First-principles data

We ran PET-OMat-S (machine-learned potential) on CoPtFe6 (P-6m2, no. 187) (remark: not the ground state) and found that its Hill shear modulus is 68.61 GPa, its Young's modulus (Voigt–Reuss–Hill average) is 180.9 GPa, its single-crystal elastic constant C11 is 300.7 GPa, its single-crystal elastic constant C12 is 158.9 GPa, its single-crystal elastic constant C13 is 88.90 GPa and its single-crystal elastic constant C33 is 246.0 GPa.
We ran MACE-MPA-0 (machine-learned potential) on Mn2STe (I-42d) (remark: not the ground state) and found that its Hill shear modulus is 15.02 GPa, its Young's modulus (Voigt–Reuss–Hill average) is 39.81 GPa, its single-crystal elastic constant C11 is 50.18 GPa, its single-crystal elastic constant C12 is 28.40 GPa, its single-crystal elastic constant C13 is 32.35 GPa and its single-crystal elastic constant C33 is 57.15 GPa.
We ran PET-OMat-S (machine-learned potential) on Mo5Al2C3 (R-3m, no. 166) and found that its Hill shear modulus is 102.3 GPa, its Young's modulus (Voigt–Reuss–Hill average) is 261.7 GPa, its single-crystal elastic constant C11 is 312.0 GPa, its single-crystal elastic constant C12 is 101.0 GPa, its single-crystal elastic constant C13 is 157.3 GPa and its single-crystal elastic constant C33 is 336.3 GPa.
When Ti3RuCoCu (I4/mmm) (I4/mmm order with 100% unlike pairs) is calculated with MACE-MPA-0 (machine-learned potential), the Hill shear modulus is 44.96 GPa, the Young's modulus (Voigt–Reuss–Hill average) is 122.7 GPa, the highest zone-center phonon frequency of the computed cell is 277.3 cm^-1, the relative energy vs. P4mm ordering is 5.036 meV atom⁻¹, the polycrystalline Poisson's ratio ν (Hill average) is 0.365 and the polycrystalline longitudinal sound velocity is 5.442 km/s.
When Pt3Cu3Al2 (Pmmm, no. 47) is calculated with PET-OMat-S (machine-learned potential), the Hill shear modulus is 68.72 GPa, the Young's modulus (Voigt–Reuss–Hill average) is 182.6 GPa, the polycrystalline Poisson's ratio ν (Hill average) is 0.329, the polycrystalline longitudinal sound velocity is 4.636 km/s, the speed of sound (shear waves, polycrystal) is 2.343 km/s and the Debye temperature (elastic) is 326.3 K.
When K2NaBi (P63/mmc, no. 194) is calculated with DFT-LDA, the Hill shear modulus is 10.80 GPa, the Young's modulus (Voigt–Reuss–Hill average) is 26.72 GPa, the single-crystal elastic constant C11 is 34.63 GPa, the single-crystal elastic constant C12 is 10.34 GPa, the single-crystal elastic constant C13 is 7.45 GPa and the single-crystal elastic constant C33 is 33.03 GPa.
When SrB2S4 (Cccm, no. 66) is calculated with PET-MAD-S 1.6 (machine-learned potential), the Hill shear modulus is 30.85 GPa, the Young's modulus (Voigt–Reuss–Hill average) is 76.34 GPa, the relative energy E_rel (reference: R-3 structure) is -39.42 meV atom⁻¹, the polycrystalline Poisson's ratio ν (Hill average) is 0.237, the polycrystalline longitudinal sound velocity is 5.579 km/s and the speed of sound (shear waves, polycrystal) is 3.275 km/s.
When La2Ni2O5 (Pbam, no. 55) is calculated with MACE-MPA-0 (machine-learned potential), the Hill shear modulus is 58.46 GPa, the Young's modulus (Voigt–Reuss–Hill average) is 151.6 GPa, the polycrystalline Poisson's ratio ν (Hill average) is 0.296, the polycrystalline longitudinal sound velocity is 5.477 km/s, the speed of sound (shear waves, polycrystal) is 2.947 km/s and the Debye temperature (elastic) is 416.3 K.
When CoIn (Pm-3m, no. 221) is calculated with SevenNet-0 (machine-learned potential), the Hill shear modulus is 23.76 GPa, the Young's modulus (Voigt–Reuss–Hill average) is 67.43 GPa, the single-crystal elastic constant C11 is 151.6 GPa, the single-crystal elastic constant C12 is 132.7 GPa, the single-crystal elastic constant C44 is 43.24 GPa and the polycrystalline Poisson's ratio ν (Hill average) is 0.419.
When Mo2W5 (R-3m, no. 166) (on the lattice of Ta2W5) is calculated with EAM (force field), the Hill shear modulus is 136.8 GPa, the Young's modulus (Voigt–Reuss–Hill average) is 350.1 GPa, the single-crystal elastic constant C11 is 443.8 GPa, the single-crystal elastic constant C12 is 171.7 GPa, the single-crystal elastic constant C13 is 175.8 GPa and the single-crystal elastic constant C33 is 441.0 GPa.
We ran rev-vdW-DF2 on N (elemental nitrogen) (P21, no. 4) (at 4 GPa) and found that its Hill shear modulus is 5.66 GPa, its Young's modulus (Voigt–Reuss–Hill average) is 15.65 GPa and its polycrystalline Poisson's ratio ν (Hill average) is 0.383.
When Fe2PtPd3Ni2 (Pmmm) is calculated with PET-OMat-S (machine-learned potential), the Hill shear modulus is 73.69 GPa, the Young's modulus (Voigt–Reuss–Hill average) is 188.5 GPa, the polycrystalline Poisson's ratio ν (Hill average) is 0.279, the polycrystalline longitudinal sound velocity is 4.596 km/s, the speed of sound (shear waves, polycrystal) is 2.544 km/s and the Debye temperature (elastic) is 353.9 K.